1. Mg₃MoN₄ (space group Pmn2₁), holes: r2SCAN + spin-orbit coupling Seebeck coefficient at 300 K (doping 1e+18 per cm³) 696 μV/K, Seebeck coefficient at 300 K (doping 1e+19 per cm³) 498 μV/K, Seebeck coefficient at 300 K (doping 1e+20 per cm³) 305 μV/K, Seebeck coefficient at 300 K (doping 1e+21 per cm³) 142 μV/K
2. YOF (space group Pnma), holes: r2SCAN + spin-orbit coupling Seebeck coefficient at 300 K (doping 1e+18 per cm³) 683 μV/K, Seebeck coefficient at 300 K (doping 1e+19 per cm³) 486 μV/K, Seebeck coefficient at 300 K (doping 1e+20 per cm³) 293 μV/K, Seebeck coefficient at 300 K (doping 1e+21 per cm³) 145 μV/K
3. CsCuF₄ (space group I4/mcm), electrons: r2SCAN + spin-orbit coupling (remark: The electrons are so heavy that they may hop rather than move in bands, which the calculation assumes) Seebeck coefficient at 300 K (doping 1e+18 per cm³) -777 μV/K, Seebeck coefficient at 300 K (doping 1e+19 per cm³) -579 μV/K, Seebeck coefficient at 300 K (doping 1e+20 per cm³) -381 μV/K, Seebeck coefficient at 300 K (doping 1e+21 per cm³) -186 μV/K
4. wurtzite-derived Mg2SbN3 (space group Cmc21), holes: HSE06 + spin-orbit coupling Seebeck coefficient at 300 K (doping 1e+18 per cm³) 548 μV/K, Seebeck coefficient at 300 K (doping 1e+19 per cm³) 351 μV/K, Seebeck coefficient at 300 K (doping 1e+20 per cm³) 167 μV/K, Seebeck coefficient at 300 K (doping 1e+21 per cm³) 60 μV/K
5. AgSnSeF (space group P4/nmm), holes: HSE06 + spin-orbit coupling Seebeck coefficient at 300 K (doping 1e+18 per cm³) 643 μV/K, Seebeck coefficient at 300 K (doping 1e+19 per cm³) 444 μV/K, Seebeck coefficient at 300 K (doping 1e+20 per cm³) 246 μV/K, Seebeck coefficient at 300 K (doping 1e+21 per cm³) 65 μV/K
6. Zn₃GeF₈ (space group Cm), holes: r2SCAN + spin-orbit coupling Seebeck coefficient at 300 K (doping 1e+18 per cm³) 679 μV/K, Seebeck coefficient at 300 K (doping 1e+19 per cm³) 480 μV/K, Seebeck coefficient at 300 K (doping 1e+20 per cm³) 282 μV/K, Seebeck coefficient at 300 K (doping 1e+21 per cm³) 91 μV/K
7. Ca₃MgO₄ (space group Cmmm), holes: r2SCAN + spin-orbit coupling Seebeck coefficient at 300 K (doping 1e+18 per cm³) 640 μV/K, Seebeck coefficient at 300 K (doping 1e+19 per cm³) 443 μV/K, Seebeck coefficient at 300 K (doping 1e+20 per cm³) 255 μV/K, Seebeck coefficient at 300 K (doping 1e+21 per cm³) 106 μV/K
8. CsAu₃Se₂ (space group P3̄m1), electrons: r2SCAN + spin-orbit coupling Seebeck coefficient at 300 K (doping 1e+18 per cm³) -515 μV/K, Seebeck coefficient at 300 K (doping 1e+19 per cm³) -320 μV/K, Seebeck coefficient at 300 K (doping 1e+20 per cm³) -145 μV/K, Seebeck coefficient at 300 K (doping 1e+21 per cm³) -52 μV/K